According to ωB97X-D3(BJ), the gas-phase addition reaction of WOF4 with HI giving W(OH)F4I has a W partial charge in the first reactant (Hirshfeld scheme) of 1.01 e, a H–I interatomic distance for the bond undergoing reaction in the second reactant of 1.61 Å and a MBO of the reacting H–I bond in reactant 2 of 0.99.